First-principles data

TASK predicts that an O vacancy with added 2 H near the interface of SiO2 on Si(001) (model 3) (Si side of interface 1, d = 0.3 Å) (remark: one site in one model; one charge is only metastable; the same calculation in HSE06 missed its lab check) has an Et − Ev (+2/+1), Si of -0.01 eV, an Et − Ev (+2/0), Si of -0.94 eV and an Et − Ev (+1/0), Si of -1.88 eV.